Computed values

When C6H4N3NaO3S (P21/c, monoclinic) is calculated with r²SCAN+rVV10, the 2p-projected electron count per C site in the occupied bands is 2.8, the occupied C 2p band centre relative to the VBM is -4.61 eV, the 2p-projected electron count per O site in the occupied bands is 4.9, the occupied O 2p band centre relative to the VBM is -3.29 eV, the 2p-projected electron count per N site in the occupied bands is 2.9 and the occupied N 2p band centre relative to the VBM is -5.30 eV.

When ScVSn (P4/nmm, tetragonal) is calculated with DFT-r2SCAN, the 3d-projected electron count per Sc site in the occupied bands is 1.8, the mean energy of the filled scandium 3d states measured from the Fermi level is -1.52 eV, the 3d-projected electron count per V site in the occupied bands is 3.9, the mean energy of the filled vanadium 3d states measured from the Fermi level is -1.34 eV, the 5s-projected electron count per Sn site in the occupied bands is 1.4 and the mean energy of the filled tin 5s states measured from the Fermi level is -7.88 eV.